DFT results

We ran DFT-PBEsol on tetragonal TaRh2Al3 in #99 and found that its G_VRH is 73.74 GPa, its Hill-averaged Young's modulus is 194.7 GPa, its elastic stiffness c11 is 242.5 GPa, its elastic stiffness c12 is 166.1 GPa, its elastic stiffness c13 is 151.4 GPa and its elastic stiffness c33 is 208.0 GPa.
When ZrTiPd2Cu2In2 in P-4m2 is calculated with AM05, the atomic volume is 16.1 Å³ per atom.
When tetragonal ZrNi6Al in #123 (+1.5% biaxial strain in the (110) plane) is calculated with DFT-r2SCAN, the strain along the (110) plane normal is -1.147 %.
We ran r2SCANh on orthorhombic Cu2InGaO4 in #51 and found that its calculated minimum direct band gap is 1.731 eV.